According to ωB97M-V//ωB97X-D3(BJ), the Cl-loss channel forming SnCl(OH)<sub>2</sub>⁻ in DEA to gaseous SnCl<sub>2</sub>(OH)<sub>2</sub> (remark: not checked against measurements) has a thermodynamic threshold (T = 0 K) of 0.21 eV.

According to harmonic transition-state theory on rev-vdW-DF2, Ru(CH<sub>3</sub>CH(CH<sub>2</sub>)CH<sub>3</sub>)Cl(CO)<sub>3</sub>(ad) → RuCl(CO)<sub>3</sub>(ad) + CH<sub>3</sub>CH(CH<sub>2</sub>)CH<sub>3</sub>(ad) on RuAl(100) (Al-terminated) (remark: this method missed its lab check on barriers) has a log₁₀ of the forward rate constant k<sub>f</sub> (s⁻¹) at 200 °C of 8.6, a log₁₀ of the forward rate constant k<sub>f</sub> (s⁻¹) at 300 °C of 9.5, a log₁₀ of the forward rate constant k<sub>f</sub> (s⁻¹) at 400 °C of 10.1 and a log10 k<sub>b</sub> (s⁻¹ per site, unit coverages) at 300 °C of 1.7.

According to transition-state theory on rev-vdW-DF2//r²SCAN+rVV10, the reaction O-H* + Ru(PhEt)(Et-chd) → O-Ru(PhEt)(Et-chd·H)* (Ru(PhEt)(Et-chd) = (1-ethyl-1,4-cyclohexadiene)(ethylbenzene)ruthenium) on OH-terminated amorphous Al<sub>2</sub>O<sub>3</sub> (7.2 OH nm⁻²) (1.11 nm² surface unit cell, gas-phase pressure of 10 Pa) (remark: this method missed its lab check on sticking probabilities; a lower path may exist; crowded by its periodic images; one patch of a glass that a learned potential made; the product can fall back, so it assumes a further step that takes 1 s; the slab has a lower form) has a base-10 logarithm of the per-site net rate in s⁻¹ at 150 °C, assuming no competing reactions of -15.8, a base-10 logarithm of the per-site net rate in s⁻¹ at 250 °C, assuming no competing reactions of -15.9, a base-10 logarithm of the per-site net rate in s⁻¹ at 350 °C, assuming no competing reactions of -16.0 and a base-10 logarithm of the per-site net rate in s⁻¹ at 450 °C, assuming no competing reactions of -16.0.

According to PBEsol on r²SCAN geometries, 1/2[110](001) slip in palladium [Fm-3m] (remark: not checked against measurements) has an unstable stacking-fault energy, relaxed only along the normal of 828 mJ/m².

At the r²SCAN+rVV10 level, dichlorobis(cyclopentadienyl)hafnium adsorbed on a full inhibitor layer of acetic acid (bound by AcOH + OH* → C2H3O2* + H2O; 6.7 per nm²) on OH-terminated amorphous HfO<sub>2</sub> (6.7 OH nm⁻²) (1.19 nm² of surface per supercell) (remark: one patch of a glass that a learned potential made) shows a nearest-neighbour distance from the molecule's Cl to inhibitor H of 2.66 Å, a z(Hf, precursor) − z(top heavy atom, undisturbed layer) of 1.8 Å and a Bader net charge of the adsorbate of 0.01 e.

According to r²SCAN+rVV10, the reaction HfCp(NMe2)3 → C11H22HfN3* + H* (by C-H scission; HfCp(NMe2)3 = (cyclopentadienyl)tris(dimethylamido)hafnium) at a full inhibitor layer of thiophene (bound by thiophene → C4H4S*; 2.7 per nm²) on bare W(110) slab (1.48 nm² of surface per supercell) has a TS bond length of the reacting C–H pair of 1.79 Å, a TS bond length of the reacting H–W pair of 2.11 Å and a TS bond length of the reacting C–W pair of 3.66 Å.

At the one-shot HSE06 on r²SCAN+rVV10 orbitals and geometries level, an isolated slab with 5 metal-atom layers built from bulk P42/nmc Hf<sub>0.5</sub>Zr<sub>0.5</sub>O<sub>2</sub> in the (101) orientation (orientation given in the axes of a 3.6 × 3.6 × 5.2 Å cell, Hf planes alternating with Zr planes, 6 H<sub>2</sub>O per surface, in-plane cell area 45 Å²) (remark: not checked against measurements; some molecules are loosely bound and turn easily; sensitive to the arrangement of H; the k-mesh can miss a band edge) shows an IE (higher-E<sub>vac</sub> face) of 6.55 eV, an ionization potential (IP) at the face with the lower vacuum level of 6.48 eV, an electron affinity χ on the side with the higher vacuum level of 0.87 eV, an E<sub>EA</sub> on the low-vacuum-level side of the slab of 0.81 eV and a calculated E<sub>g</sub> (counting any surface states) of 5.7 eV.

According to r²SCAN on r²SCAN+rVV10 geometries, a surface Ru atom (bonded to 12 Ru; 2.2 Å below the surface's top heavy atom; one of 8 alike) of Ru(10-10) (clean surface) has a ground-state Bader charge of Ru of 0.06 e and a Bader charge of Ru with the core hole (hole charge included) of -0.26 e.

According to B3LYP-D4/C-PCM, the fourth intermediate in the aqueous cleavage of the Si-N bond of Si(NH2)3-N(CH3)SiH3 (a cluster model of SiCN) by HF with H3O⁺ (3 further explicit waters, etchant at 1 mol/L, its parts already together, associative path; at this point: adduct) has a Si–N(leaving group) distance of 1.962 Å.

According to r²SCAN+rVV10, the reaction O-[C6H15Si]* + HfCp(NMe2)3 → O-Hf(C5H5)(NMe2)2* + [C6H15Si]NMe2 (HfCp(NMe2)3 = (cyclopentadienyl)tris(dimethylamido)hafnium) at a full inhibitor layer of butyl(dimethylamino)dimethylsilane (bound by SiMe2(nBu)(NMe2) + H* → SiC6H15* + C2H7N; 2.1 per nm²), less one molecule per cell, on OH-terminated amorphous SiO<sub>2</sub> (4.1 OH nm⁻²) (1.45 nm² of surface per supercell) (remark: not checked against measurements; one patch of a glass that a learned potential made; the slab has a lower form) has a reaction energy with the products still adsorbed, referenced to the separated reactants of -0.07 eV.

According to DFT-PBEsol, the band of the symmetric Mo-O stretch of O bonded to Mo (one mode per cell) at the reacting site after the step N-H* + MoO2Cl2 → N-MoO2Cl* + HCl on Si(100)-(2×1):H,NH<sub>2</sub> (one of each per dimer, NH<sub>2</sub> at the same end of every dimer in a row) (computational cell 1.2 nm² in area) (remark: the product may have lower forms) has an ω<sub>harm</sub> of 981 1/cm.

At the DFT-r2SCAN level, an In atom (bonded to 5 O at 2.06 to 2.19 Å) (the lower in coupling of 2 such) in amorphous In-Ga-Zn-O (In:Ga:Zn = 4:1:1) (defect-free quenched configuration #1) (remark: such values missed their lab check, which had only other elements; a learned potential made the glass) shows a C_Q(¹¹⁵In) of -143 MHz and an asymmetry η<sub>Q</sub> of the quadrupole coupling tensor of 0.69.

According to r²SCAN-D4//ωB97X-D3(BJ), the ionizing collision of an electron with a free TiCl<sub>2</sub>I molecule producing TiCl<sub>2</sub> + I⁺ + 2e (remark: not checked against measurements; includes a large, rough spin-orbit shift) has a thermodynamic threshold (T = 0 K) of 13.61 eV.

According to ωB97M-V//ωB97X-D3(BJ), the gas-phase dissociation InMe2(OSiH3)⁻ → InMe(OSiH3) + CH3⁻ (remark: not checked against measurements) has an energy of dissociation at 0 K of 3.39 eV.

According to optB88-vdW//r²SCAN+rVV10, the reaction [C5H4N]* + HfCp(NMe2)3 → NMe2* + [C5H4N]Hf(C5H5)(NMe2)2* (HfCp(NMe2)3 = (cyclopentadienyl)tris(dimethylamido)hafnium) at a full inhibitor layer of pyridine (bound by pyridine → C5H4N* + ½ H2; 4.7 per nm²), less one molecule per cell, on bare Cu(111) slab (1.48 nm² of surface per supercell) (remark: not checked against measurements; a surface atom is drawn up, over an unknown barrier; from a constrained structure, not a true saddle) has an E<sub>TS</sub> relative to the separated reactants of 1.96 eV and a transition-state energy relative to the adsorbed state of 3.08 eV.

According to r²SCAN+rVV10, wurtzite AlN with O on 6.25% of the anion sites and compensating vacancies on 2.08% of the cation sites ((0001) film at -1% biaxial strain, Al47N45O3 cell, single domain) has a clamped-ion piezoelectric coefficient e33 of -0.47 C m⁻², an ion-relaxation contribution to e33 of 1.77 C m⁻² and a clamped-ion elastic constant C33 of 482 GPa.

According to PBEsol ΔSCF on r²SCAN+rVV10 geometries, a surface Zr atom (bonded to 6 O; 1.2 Å below the surface's top heavy atom; one of 4 alike) of monoclinic ZrO<sub>2</sub>(001) hydroxylated to 7.5 bridged OH groups/nm² (remark: its lab check passed, but had no case like this; less sure for a transition metal in a compound) has a Zr 3d5/2 core-level shift with respect to the substrate line of -0.01 eV.

According to DFT-HSE06, Cu on Ti's site in anatase TiO2 [I41/amd] (charge +2, spin 5/2, about Cs symmetry, nucleus: Ti with 6 O at 1.83 to 2.32 Å, 3.33 Å from the atom with the most spin) (remark: hardly checked against measurements for such a metal; a lower, rearranged state exists) has an A<sub>iso</sub>(⁴⁷Ti) of 1.34 MHz and an anisotropic HFCC b(⁴⁷Ti) in A∥ = A<sub>iso</sub> + 2b of 0.06 MHz.

According to ωB97M-V//ωB97X-D3(BJ), gaseous C3F6 (name: hexafluoropropene) has a first vertical ionization energy of 10.90 eV, an adiabatic ionization energy of 10.30 eV and an AEA of 0.29 eV.

At the r²SCAN with semicore states level, an In atom (bonded to 5 O at 2.06 to 2.29 Å) in amorphous In-Ga-Zn-O (In:Ga:Zn = 10:1:1) (defect-free quenched configuration #1) (remark: such values missed their lab check, which had only other elements; a learned potential made the glass; the sign means little, as η is near 1) shows a C_Q(¹¹⁵In) of 201 MHz.

At the DFT-r2SCAN level, a Zn atom (neighbours O at 1.82, 1.84 and 2.01 Å; nearest metal Zn at 2.90 Å; 2.44 Å from the defect) at an O vacancy (charge +2; the missing O was bonded to 2 Ga and 2 Zn; nearest metals Zn at 2.1 Å, Ga at 2.3 Å, Ga at 2.4 Å, Zn at 2.4 Å and Ga at 2.9 Å) in low-density a-InGaZnO<sub>4</sub> model with ρ = 5.53 g·cm⁻³ (remark: such values missed their lab check; a learned potential made the glass; the sign means little, as η is near 1) shows a ⁶⁷Zn quadrupolar coupling constant C_Q of 49.7 MHz and an asymmetry η<sub>Q</sub> of the quadrupole coupling tensor of 0.88.

At the scalar-relativistic LDA level, an isolated pair of neutral Ca and As atoms (lowest electronic state found, relative to the separate atoms) (remark: not checked against measurements) shows an interatomic potential energy U(r) at r = 0.5 Å of 1203.1 eV, an interatomic potential energy U(r) at r = 0.6 Å of 660.9 eV, an interatomic potential energy U(r) at r = 0.7 Å of 398.6 eV, an interatomic potential energy U(r) at r = 0.8 Å of 256.1 eV, an interatomic potential energy U(r) at r = 0.9 Å of 168.0 eV and an interatomic potential energy U(r) at r = 1 Å of 110.0 eV.

According to r²SCAN+rVV10, Gd_Hf at the 180° domain wall on (100) in polar orthorhombic HfO<sub>2</sub> (space group Pca2_1) (unflipped tetragonal distortion, zero polar-layer shift across the wall, q = -1, defect at x = 0, y = 0, z = 0 of the nonpolar parent cell, areal density 1/(51 Å²) on the wall, wall migration with oxygen remaining in the same tetrahedral hole) (remark: not checked against measurements; depends on the cell's width) has an activation energy for motion of an equal area of pristine domain wall of 0.308 eV.

At the r²SCAN+rVV10 level, 5-atom Al cluster on the Pt(111) surface (lowest in energy among the heaped or upright isomers) (remark: the program warned about an electronic state) shows a closest Al···Al contact within the cluster of 2.60 Å, a distance to the nearest surface Pt atom of 2.38 Å, a net atomic charge summed over the cluster, Bader method of 5.43 e, a Hirshfeld net spin population N↑ − N↓ of the cluster of 0.4 μB and an E<sub>adh</sub>, frozen free-cluster reference (positive = bound) of 16.11 eV.

According to r²SCAN+rVV10, Sn adatom on porous free-standing graphene lacking one six-atom ring, the 6 dangling-bond edge atoms each capped by one F (initial adsorption site, periodic layer of 72 atoms per supercell) has a work function on the side with the atom of 3.89 eV.

At the ωB97X-D3(BJ) level, the TS for the abstraction WOCl<sub>4</sub> + CH<sub>3</sub> → WOCl<sub>3</sub> + CH<sub>3</sub>Cl in the gas phase (on the doublet surface) shows an imaginary frequency ν‡ (absolute value) of 378 1/cm, a r_W–C (extra reactant–reactant bond) of 4.10 Å, a W-C MBO (additional reactant–reactant bond) of 0.15, a q<sub>Hirshfeld</sub> (first reactant fragment) of -0.08 e and a sum of atomic spin populations over the first reactant of 0.28.

At the DFT-PBEsol level, GaN (wurtzite), Li content 12.5% and Si content 25% of cation sites (zero stress, one Ga<sub>30</sub>Si<sub>12</sub>Li<sub>6</sub>N<sub>48</sub> special quasirandom structure (SQS)) (remark: not checked against measurements) shows an electromechanical coupling coefficient k_t² of 1.8 %.

According to r²SCAN+rVV10, polar orthorhombic (Pca21) HfO2 with Y on 6.25% of the cation sites, Si on 3.12% of the cation sites and compensating vacancies on 1.56% of the O sites (stress-free, one quasi-random Hf29Y2SiO63 cell) has an effective coordination number of oxygen of 3.2 and an average bond length of O of 2.099 Å.

At the optB88-vdW//rev-vdW-DF2 level, COOH(ads) → CO(ads) + OH(ads) on NbSi<sub>2</sub>(10-12) with Si termination (remark: the same calculation in rev-vdW-DF2 missed its lab check; the surface itself rearranges) shows a reaction barrier measured from the adsorbed reactant of 0.76 eV.

At the RPBE//rev-vdW-DF2 level, Pd<sub>3</sub>P [Pnma] (remark: not checked against measurements; counts from a falsely ferromagnetic state of an element) shows a formation energy per atom (from solid Pd and black phosphorus) of -0.5 eV per atom.

At the rev-vdW-DF2 level, the band of the antisymmetric Si-N stretch of NH bonded to two Si (mixed with the bend of NH bonded to two Si; one mode per cell) at the reacting site after the step N-H* + MoCl5 → N-MoCl4* + HCl on β-Si3N4(0001) with 6.0 NH2 and 6.0 NH per nm² (1.5 nm² cell) (remark: not checked against measurements; the product may have lower forms; less sure, as it couples to atoms that were held) shows an infrared intensity per cell for polarization perpendicular to the surface of 0.3 km/mol.

At the PBE0-D3(BJ) level, the gas-phase reaction SiMeCl3 + H2O → SiCl3(OH) + CH4 shows an enthalpy change of the reaction at 298 K of -82.1 kJ mol⁻¹ and an entropy of reaction at 298 K and 1 bar of 0 J/(mol K).